Computed values

According to GGA-PBEsol, In<sub>2</sub>Al<sub>5</sub>P<sub>5</sub>Sb<sub>2</sub> (R3m) (-1.5% uniaxial strain parallel to [11-20]) (remark: doubtful: the gap is so narrow that the bands may be crossed or inverted) has a calculated lowest direct band-gap energy E<sub>dir</sub> of 0.372 eV.

At the r²SCAN level, YCo2P2 (I4/mmm) shows an average volume per atom of 13.8 A^3/atom.

At the GGA-PBEsol level, CsInBiH (P3m1) (under biaxial strain of +2% in the (0001) plane) (remark: doubtful: the gap is so narrow that the bands may be crossed or inverted) shows a calculated lowest direct band-gap energy E<sub>dir</sub> of 0.077 eV.

At the GGA-PBEsol level, K3Rb3H4F2 (C2) shows a lowest zone-center optical phonon frequency (negative if imaginary) of 62.12 cm-1, an orientationally averaged electronic relative permittivity ε<sub>r</sub>,∞ of 2.603 and an isotropically averaged refractive index n(λ → ∞) of 1.613.

According to r²SCAN, Ga4SbBi3 (R3m) has an average volume per atom of 31.2 A^3/atom.

At the RPA@r2SCAN level, Na<sub>3</sub>SF (Pm-3m) shows an E<sub>form</sub> of -1.95 eV atom⁻¹.

According to LDA, BaCu<sub>2</sub>Sn<sub>2</sub> (P4/nmm) has a calculated electronic band gap of 0.00 eV.

According to r²SCAN, trigonal BaMoPO6 (P312, No. 149) has an E<sub>form</sub> of -2.46 eV atom⁻¹.